First-principles data

[DFT-r2SCAN] PtPd2Ag3 (P-3m1), neutral Ag-on-Pt antisite, 36-atom cell: average nearest-neighbor outward relaxation at the defect site = 0.015 Å, max. displacement of host atoms = 0.029 Å
[DFT-r2SCAN] Ga4 In2 P3 Sb3 (P3m1), neutral In vacancy (next to 3 P and 1 Sb), supercell of 48 atoms: average nearest-neighbor outward relaxation at the defect site = -0.267 Å, max. displacement of host atoms = 0.479 Å
[DFT-r2SCAN] Mg14CuAl (P-6m2), neutral Al-on-Mg antisite (next to 1 Al, 1 Cu and 10 Mg), 48-atom cell: average nearest-neighbor outward relaxation at the defect site = -0.052 Å, max. displacement of host atoms = 0.179 Å
[DFT-r2SCAN] La1 Pt5 Sb1 (P-1), neutral Pt vacancy (11-fold site), supercell of 42 atoms: average nearest-neighbor outward relaxation at the defect site = -0.081 Å, max. displacement of host atoms = 0.305 Å
[DFT-r2SCAN] Al2 Cu1 Ni1 Ru2 (P4mm), neutral Ni-on-Al antisite (8-fold site), supercell of 24 atoms: average nearest-neighbor outward relaxation at the defect site = -0.006 Å, max. displacement of host atoms = 0.097 Å
[DFT-r2SCAN] C1 N4 V2 W3 (P3m1), neutral N vacancy (site 3 of 4), supercell of 40 atoms: average nearest-neighbor outward relaxation at the defect site = -0.034 Å, max. displacement of host atoms = 0.037 Å
[DFT-r2SCAN] La3Cu8Zn (P3m1), neutral Cu vacancy (next to 6 Cu, 5 La and 1 Zn), 36-atom cell: average nearest-neighbor outward relaxation at the defect site = 0.020 Å, max. displacement of host atoms = 0.326 Å
[DFT-r2SCAN] Cs2KMoF6 (Fm-3m), neutral Cs vacancy, 30-atom cell: average nearest-neighbor outward relaxation at the defect site = 0.107 Å, max. displacement of host atoms = 0.160 Å
[r2SCAN+rVV10] 2H-chromium disulfide (P6_3/mmc), neutral S vacancy, supercell of 24 atoms (remark: doubtful): average nearest-neighbor outward relaxation at the defect site = 0.139 Å, max. displacement of host atoms = 0.241 Å
[DFT-r2SCAN] Ag1 Sn2 (I4/mmm), neutral Sn-on-Ag antisite, supercell of 27 atoms: average nearest-neighbor outward relaxation at the defect site = 0.085 Å, max. displacement of host atoms = 0.325 Å
[DFT-r2SCAN] C1 Hf2 In1 Ti1 (P4/mmm), neutral C vacancy, supercell of 30 atoms: average nearest-neighbor outward relaxation at the defect site = -0.043 Å, max. displacement of host atoms = 0.079 Å
[DFT-r2SCAN] Cu4 S3 Tl1 (P4/mmm), neutral S vacancy (8-fold site), supercell of 32 atoms: average nearest-neighbor outward relaxation at the defect site = -0.208 Å, max. displacement of host atoms = 0.219 Å
[DFT-r2SCAN] Mg1 Pd1 Ti1 (P4/nmm), neutral Pd-on-Ti antisite, supercell of 54 atoms: average nearest-neighbor outward relaxation at the defect site = 0.016 Å, max. displacement of host atoms = 0.188 Å
[DFT-r2SCAN] Al1 In2 N8 Sc5 (P2/m), neutral Sc-on-In antisite (site 2 of 2), supercell of 32 atoms: average nearest-neighbor outward relaxation at the defect site = -0.038 Å, max. displacement of host atoms = 0.046 Å
[DFT-r2SCAN] Ag1 Br2 Cl1 Cs1 (I4/mmm), neutral Br-on-Ag antisite (4-fold site), supercell of 30 atoms: average nearest-neighbor outward relaxation at the defect site = 0.049 Å, max. displacement of host atoms = 0.184 Å
[r2SCAN+D3(BJ)] Nb2 S1 Se3 (P-6m2), neutral S-on-Se antisite (site 3 of 3), supercell of 36 atoms: average nearest-neighbor outward relaxation at the defect site = -0.044 Å, max. displacement of host atoms = 0.046 Å